Simulation summary

formula & space group & method & result \\
\hline
CrIClF & Fddd, no. 70 & r2SCAN+U & mass density 3.85 g/cc; decomposition energy (negative if stable) 68 meV/atom \\
cubic PbHfO3 & Pm-3m, no. 221 & DFT-PBE & mass density 9.96 g/cc; decomposition energy (negative if stable) 46 meV/atom; cohesive energy E_c 6.21 eV/atom \\
TaO2Cl2 & P-1, no. 2 & r2SCAN+rVV10 & mass density 5.17 g/cc; decomposition energy (negative if stable) 19 meV/atom; cohesive energy E_c 5.51 eV/atom \\
Be11Si2B6 & C222, no. 21 & DFT-PBE & mass density 2.36 g/cc; decomposition energy (negative if stable) 44 meV/atom; cohesive energy E_c 4.61 eV/atom; electronic density of states at the Fermi level N(E_F) 0.02 per eV per atom \\